Calculated properties

Within r²SCAN + spin-orbit coupling, Cu3AsSe2S2 (space group Fmm2) (remark: The undoped crystal's own electrons and holes change the coefficient by 10 μV/K or more up to 10²¹ per cm³ at 300 K, up to 10²¹ at 600 K and up to 10²¹ at 900 K, and the second set's often at heavier doping and lower temperature too. Those values hang on the overlap, and on giving electrons and holes the same relaxation time. r2SCAN can close a real gap) is found to have an intrinsic Seebeck coefficient at 300 K with DOS scattering of 7 uV/K, an intrinsic Seebeck coefficient at 600 K with DOS scattering of 10 uV/K and an intrinsic Seebeck coefficient at 900 K with DOS scattering of 11 uV/K.